DFT results

With r²SCAN, we obtain for Li₇TaO₆ (R3) (remark: doubtful) a mean electron effective mass of 2.68 electron masses. Calculations on CdZnO2 (Cm) (started as Cm (form 1)) with r²SCAN yield a lattice constant a of 11.00 Å, a lattice constant b of 6.835 Å, a lattice constant c of 8.101 Å, a density of 6.215 g/cm³, a mean distance to the nearest neighbour of 2.038 Å and a β of the conventional cell of 132.6 °. Calculations on LaYGa₂O₆ (P4/mmm) (pressurized to 4 GPa) with GGA-PBE yield a volume of 11.4 Å³ per atom. Calculations on CoCuGeSi (Pmc21) (-1.2% uniaxial strain along [010]) with AM05 yield a volume of 12.8 Å³ per atom. Calculations on YScN₂ (P3m1) (+1% [0001] uniaxial strain) with PET-MAD-S 1.6 (machine-learned potential) yield an energy relative to the unstrained cell of 1.395 meV/atom and a uniaxial stress, positive in tension of 3.383 GPa. Calculations on Ga₄PN₃ (P4̄3m) with GFN1-xTB (tight binding) yield a bulk modulus of 85 GPa. With PET-MAD-S 1.6 (machine-learned potential), we obtain for BaHg2P2 (I4/mmm) a formation energy of -0.43 eV per atom. With BLYP+D3, we obtain for ordered Mg₀.₅Zn₀.₅S₀.₇₅Se₀.₂₅ (P3m1) (+0.8% (101̄0) biaxial strain) a computed smallest direct gap of 2.077 eV. With GGA-PBEsol, we obtain for ordered In₀.₅Sc₀.₅N (I4̄2d) a mean electron effective mass of 0.45 electron masses. With HSE06@PBE, we obtain for GeSi₁₁ (C2) (shear strain of +2.25% between the [100] and [010] directions) a computed smallest direct gap of 1.083 eV. Calculations on CaBi₃ (Pm3̄m) (keeping the BaBi₃ lattice) with rSCAN yield a computed band gap of 0.00 eV. As measured, unstrained CaBi3 (Pm-3m) has a band gap of 0 eV (a metal, no gap). With GGA-PBE, we obtain for MnP-type nickel germanide ((010) in-plane biaxial strain of +1.6%, no out-of-plane cell relaxation) a mean distance to the nearest neighbour of 2.375 Å, a shortest distance from Ni to its first shell of neighbours of 2.375 Å and a longest distance from Ni to its first shell of neighbours of 2.867 Å. Calculations on YScO3 (R3c) with MACE-MPA-0 (machine-learned potential) yield a volume of 13.2 Å³ per atom. Calculations on Cd₃STe₂ (P3̄m1) with WC yield a density of states within about 0.2 eV of the Fermi level of 0.290 states/eV per atom. With LDA, we obtain for ordered NiGe₀.₅Si₀.₅ (Pmm2) (+2.4% [100] uniaxial strain) a volume of 11.7 Å³ per atom. Calculations on CuPt-ordered In₀.₅Ga₀.₅Sb (R3m) (-2% (0001) biaxial strain) with LDA yield a volume of 29.9 Å³ per atom. Calculations on Rb₃TaO₈ (I4̄2m) (+2.4% [100] uniaxial strain) with LDA yield an energy relative to the unstrained cell of 1.925 meV/atom and a uniaxial stress, positive in tension of 1.895 GPa. Calculations on YTlO₃ (R32) with LDA yield a lowest optical phonon at the zone centre (negative if imaginary) of 109.1 cm⁻¹. With WC, we obtain for B1-MoN (Fm-3m) (remark: doubtful: it includes the strain energy of another functional's geometry) a formation energy of -0.22 eV per atom. Experiment gives MoN (phase not stated) a formation enthalpy of -17 kcal/mol, or -0.369 eV/atom. With LDA, we obtain for Al₄HfZrC₅ (R3m) (pressurized to 1.5 GPa) a volume of 11.5 Å³ per atom. With GGA-PBE, we obtain for ordered In₁.₅Al₀.₅O₃ (R3) a lowest optical phonon at the zone centre (negative if imaginary) of 127.6 cm⁻¹, a mean electronic relative permittivity of 4.664 and a long-wavelength refractive index (mean over directions) of 2.160. With PBEsol0, we obtain for In2Ga4ScAlSe12 (P1) (+0.75% biaxial strain in the (010) plane) a computed smallest direct gap of 2.074 eV. With r²SCAN, we obtain for CaCu₅ (P6/mmm) (+1% (0001) biaxial strain) (remark: doubtful) an energy relative to the unstrained cell of 0.672 meV/atom. Calculations on Mn₃BiO₈ (R3̄m) with GGA-PBE yield a net magnetic moment of 0.67 μB per atom.